When CsAsPo2 in R-3m is calculated with r2SCAN+rVV10 shifted to the HSE06 gap, the calculated optical absorption onset relative to E_g is 0.24 eV, the optical absorption edge at 10 μm⁻¹ (direct transitions only) is 1.16 eV, the linear absorption coefficient (direct transitions, 589 nm) is 59 per μm and the ideal solar conversion efficiency of a 0.5 micron thick PV cell without phonon-assisted absorption is 9.4 %.
We ran r2SCAN meta-GGA on YRu4P2 in P42/mnm and found that its density of states at the Fermi energy is 0.76 per eV per atom.
We ran HSE06 hybrid DFT on Ag3InF6 in P2_1/c and found that its calculated bandgap energy is 2.73 eV.
When MgGe(PO4)2 in C2/m is calculated with r2SCAN meta-GGA, the bulk elastic modulus is 101 GPa.
When YbMnSb2 in P4/nmm is calculated with r2SCAN meta-GGA, the wavelength of the reflectance dip is 530 nm and the dip reflectance is 36 %.
When Ni4PdCu in C2/m is calculated with r2SCAN meta-GGA, the worst-axis ρ_0λ is 8.50 ×10⁻¹⁶ Ω m² and the charge-current spin polarization P_j is 61 %.
We ran r2SCAN meta-GGA on K7BaLu2B15O30 in R32 and found that its ab-plane hole mass is 5.3 m_e and its hole effective mass along [001] is 4.5 m_e.
When Sr4Nb2O9 in P1 is calculated with r2SCAN meta-GGA, the electron effective mass m* is 2.50 m_e.